DFT results

We ran r2SCAN+rVV10 on an O atom (in C5H7O2; bonded to C, and to Y of the surface; accepting an H bond from O) of reacted acetylacetone (enol) (split into C5H7O2 (on Y) and H (on O)) on hydroxylated (111)-oriented slab of bixbyite Y2O3 with 3.1 bridged OH groups per nm² (coverage = 0.52/nm2) (remark: other products may be lower) and found that its bond distance R(O–C) is 1.27 Å, its length of the O-Y bond to the substrate is 2.39 Å, its H-to-acceptor distance in the hydrogen bond received from oxygen is 1.96 Å and its vertical offset Δz from the highest non-H atom of the pre-adsorption surface is 0.9 Å.